Calculated properties

Cl4 Mg1 Zn1 [#12] | MACE-MPA-0+D3(BJ) (machine-learned potential) | lowest zone-center optical phonon frequency (negative if imaginary) 89.59 cm-1
B5 N6 Sc1 [#156] | MACE-MPA-0 (machine-learned potential) | lowest zone-center optical phonon frequency (negative if imaginary) 69.40 cm-1
CsPt2S3 [R-3m] | MACE-MPA-0 (machine-learned potential) | lowest zone-center optical phonon frequency (negative if imaginary) 42.92 cm-1
Ca2 La1 Nb1 O6 [#225] | SevenNet-l3i5 (machine-learned potential) | lowest zone-center optical phonon frequency (negative if imaginary) -235.8 cm-1
Bi1 Cu3 [#225] | DFT-PBE | lowest zone-center optical phonon frequency (negative if imaginary) 58.44 cm-1
In2SeS [P-3m1], -4.5% biaxial strain in the (0001) plane | PBE+D4 | lowest zone-center optical phonon frequency (negative if imaginary) 11.10 cm-1
CsGaOS [Pmm2] | MACE-MPA-0 (machine-learned potential) | lowest zone-center optical phonon frequency (negative if imaginary) 28.49 cm-1
Cu1 Th2 [#140] | PET-OMat-S (machine-learned potential) | lowest zone-center optical phonon frequency (negative if imaginary) 12.54 cm-1
In1 Li2 Pd1 [#216], on the lattice of Li2PdAl | DFT-PBE | lowest zone-center optical phonon frequency (negative if imaginary) 184.6 cm-1
C2 Si1 Ta1 [#186] | PET-OMAD-S (machine-learned potential) | lowest zone-center optical phonon frequency (negative if imaginary) 37.48 cm-1
niobium(IV) sulfide, 2D form | PET-MAD-S 1.6 (machine-learned potential) | lowest zone-center optical phonon frequency (negative if imaginary) 165.2 cm-1
SrLa3As3S [P-6m2] | MACE-MPA-0 (machine-learned potential) | lowest zone-center optical phonon frequency (negative if imaginary) 48.07 cm-1